Crystal & Space group & Case & Functional & Result \\
\hline
NaCaCoH6 & F-43m & - & DFT-r2SCAN & me* 0.72 m₀ \\
HfScZn2 & Fm-3m & - & vdW-DF3-opt1 & density of electronic states g(E) within roughly 0.2 eV on either side of the Fermi level 0.931 states/eV per atom; mean carrier speed at the Fermi energy 2.470 10⁵ m/s; Hill-averaged shear modulus GH 47.63 GPa; modulus of elasticity (Hill average) 124.3 GPa; elastic stiffness c11 135.7 GPa; elastic stiffness c12 91.21 GPa \\
Hf3Si2 & P4/mbm & -1% biaxial strain in the (001) plane & MS-PBEl & calculated bandgap 0.00 eV \\
Au3GaSb2 & I4/mmm & - & PET-OMat-S (machine-learned potential) & formation energy per atom -0.07 eV per atom \\